Compound, Space group, System, Functional, Remark, Result
bilayer Nb2PdTe6, -, -, r2SCAN+rVV10, -, normal stiffness 55.0 GPa/nm; shear stiffness 22.0 GPa/nm; gap between the layers' outermost nuclei 2.60 Å
Fm-3m NaCl(100) on F-43m TmNiSb(100), -, -, r2SCAN+rVV10 with HSE06 band edges, 4f levels left out, valence offset (film less substrate) -5.14 eV; conduction offset (film less substrate) 1.17 eV
Os3ScTiZr, P4mm, partner: MgO(001), r2SCAN+rVV10, -, work of adhesion to MgO(001) by r2SCAN+rVV10 2.74 J/m²
F-43m CuI(100) on P-4m2 AlInP2(100) [zincblende (110)], -, -, r2SCAN+rVV10 with HSE06 band edges, -, valence offset (film less substrate) 0.675 eV; conduction offset (film less substrate) 1.04 eV